Within HSE06+BSE, magnesium zinc chloride (MgZn2Cl6) (C2/m) is found to have a ground-state direct-exciton binding energy of 1.035 eV and a refractive index at 589 nm including excitonic effects of 1.961. C2H6N10O2 (P-1) ((001) biaxial strain, ε_∥ = +2%, ε_⊥ = 0) was studied in HSE06+BSE, where its ground-state direct-exciton binding energy equals 1.745 eV, its first bright exciton energy E_X equals 3.385 eV and its refractive index at 589 nm including excitonic effects equals 1.874.